At the PBEsol ΔSCF on r2SCAN+rVV10 geometries level, an N atom (in C6H19HfN4; bonded to 2 H and N; accepting an H bond from N) of the adsorbed product of the step N-Hf(NEtMe)3* + N2H4 → N-Hf(NEtMe)2(NHNH2)* + HNEtMe (earlier: Hf(NEtMe)4 binds at N-H and loses NEtMe as HNEtMe) on NH2/NH-terminated β-Si3N4(0001) with 6.0 NH2 nm⁻² and 6.0 NH nm⁻² (surface coverage 0.67 nm⁻²) (remark: not checked against measurements; the product may have lower forms) shows a ΔBE(N 1s) vs. N bonded to 2 H and N in N2H4(g) of -2.15 eV. At the r2SCAN+rVV10 level, layered h-GaN (constrained flat) with 33.3% Sc on the cation sublattice and the dopants successively filling adjacent c-planes (no external stress, supercell composition Ga32Sc16N48) (remark: not checked against measurements) shows an E − E_wz of 225.5 meV per formula unit. At the r²SCAN level, an O atom (bonded to 2 Ga and 1 Zn; 3.74 Å from the defect) at an O vacancy holding two H (charge 0; as two H on metals; the missing O was bonded to 1 In, 1 Ga and 1 Zn; nearest metals Zn at 2.1 Å, In at 2.1 Å, Zn at 2.7 Å, Ga at 3.0 Å and Ga at 3.1 Å) in amorphous InGaZnO4 cooled from the melt at 3 K/ps (remark: not checked against measurements; a learned potential made the glass; with the core hole its sign may differ) shows an initial-state O 1s core-level shift (CLS) from the mean O binding energy in the defect-free film of -0.10 eV and an initial-state O 1s core-level binding energy shift relative to the same atom in the defect-free structure of 0.04 eV. According to r2SCAN-D4//ωB97X-D3(BJ), the gas-phase ion-pair formation e⁻ + SiMeCl → SiCl⁺ + CH3⁻ + e⁻ (remark: not checked against measurements) has a thermodynamic threshold (T = 0 K) of 10.50 eV.